DFT results

crystal; space group; functional; calculated band-gap energy [eV]
Rb2BiSbTe4; R-3m; HSE06 with spin-orbit coupling; 0.72
SnGa4Sb2Te; I-42m, tetragonal; HSEsol; 0.81